Formula; Symmetry; Case; Method; Remark; Incompressibility [GPa]
Zn2ScSbO6; R3, rhombohedral; -; MACE-MPA-0 (machine-learned potential); -; 159
Hf2NbGe2; P4/mbm; -; DFT (PBEsol); -; 160
Pd3Cu3V2; Fmmm, orthorhombic; -; DFT (PBEsol); -; 180
AlGaCaSe2TeS; P1, triclinic; -; PET-OMAD-S+D3(BJ) (machine-learned potential); -; 32
Al6N4PAs; P3m1, trigonal; with the lattice vectors of Ga6N4PAs; SevenNet-0 (machine-learned potential); doubtful: it relaxed to a cell whose proportions differ from the given one's by over 8%; 82
InWBa2O6; Fm-3m, cubic; -; PET-MAD-S 1.6 (machine-learned potential); -; 146
ordered Cd0.25Hg0.75S; P-43m, cubic; -; r2SCAN meta-GGA; -; 59
MgCr4Mo; F-43m, cubic; -; r2SCAN meta-GGA; -; 213